Computed values

BEEF-vdW predicts that the neutral point defect V_Al (site 1 of 7) in Al7P3As4 (R3m, rhombohedral) (supercell size: 56 atoms) (remark: doubtful: the moment doesn't fit the electron count, so bands are partly filled on this k-mesh) has a net spin moment of the cell of 1.223 μB and a largest spin moment on one atom of 0.266 μB. r2SCAN+D3(BJ) gives the point defect Cl_O (site 4 of 6) in Ca2LaRuO6 (Pc, monoclinic) (1 out of 24) (remark: not the ground state) a net spin moment of the cell of 11 μB and a largest spin moment on one atom of 1.788 μB. SOGGA gives the point defect Ga_Ni in La2NiPtO6 (C2/m, monoclinic) (1 out of 4) (remark: not the ground state) a net spin moment of the cell of 5 μB and a largest spin moment on one atom of 1.310 μB. DFT-PBEsol gives a neutral F vacancy in Rb2TeO2F4 (I4/m) (36-atom cell) a net spin moment of the cell of 1 μB and a largest spin moment on one atom of 0.289 μB. DFT-r2SCAN gives Zn substituting for Cu (site 2 of 2) in BaSrCu (P1) (1 in 12) (remark: doubtful: the moment doesn't fit the electron count, so bands are partly filled on this k-mesh) a net spin moment of the cell of 1.91 μB and a largest spin moment on one atom of 0.065 μB. AM05 predicts that the point defect P_O (3-fold site) in Mg2BiAsO6 (Cmcm, orthorhombic) (dopant: P, 8.33%) (remark: doubtful: the k-mesh, or the interpolation on it, may be too coarse) has a net spin moment of the cell of 0.500 μB and a largest spin moment on one atom of 0.150 μB. DFT-r2SCAN gives the point defect Ge_Sb in RaSb2O6 (P-31m, trigonal) (1 out of 12) a net spin moment of the cell of 1 μB and a largest spin moment on one atom of 0.137 μB. r2SCAN+D3(BJ) predicts that the neutral point defect V_O (site 1 of 3) in SrMoGeO5 (C2/c, monoclinic) (supercell size: 32 atoms) has a net spin moment of the cell of 10 μB and a largest spin moment on one atom of 1.701 μB. DFT-PBEsol predicts that the point defect Ta_Zn in chalcopyrite zinc tin arsenide (dopant: Ta, 10%) has a net spin moment of the cell of 1.081 μB and a largest spin moment on one atom of 0.403 μB. DFT-r2SCAN predicts that V substituting for Bi in rhombohedral BiAlO3 (R3c) (1 in 8) has a net spin moment of the cell of 2 μB and a largest spin moment on one atom of 1.691 μB. rMS-RPBEl gives the neutral point defect Cu_i in Fr2NiCl6 (Fm-3m, cubic) (supercell size: 36 atoms) (remark: doubtful) a net spin moment of the cell of 1 μB and a largest spin moment on one atom of 0.850 μB. DFT (LDA) predicts that the neutral point defect P_i in Al6PAsSb4 (P1, triclinic) (supercell size: 48 atoms) has a net spin moment of the cell of 0.979 μB and a largest spin moment on one atom of 0.223 μB. DFT-HSE06 gives the neutral point defect V_In (site 3 of 7) in In7GaPAs7 (P1, triclinic) (supercell size: 32 atoms) (remark: doubtful) a net spin moment of the cell of 0.500 μB and a largest spin moment on one atom of 0.277 μB. DFT-PBEsol predicts that the neutral point defect Tl_i in BaTlO6I (P312, trigonal) (supercell size: 27 atoms) has a net spin moment of the cell of 0.926 μB and a largest spin moment on one atom of 0.167 μB. DFT-r2SCAN gives the point defect Mo_Ta in TaCo7 (Fm-3m, cubic) (1 out of 4) (remark: doubtful) a net spin moment of the cell of 38.53 μB. DFT-PBEsol gives the point defect Pd_Mo in 2H-molybdenum diselenide (1 out of 8) (remark: doubtful) a net spin moment of the cell of 0.000 μB.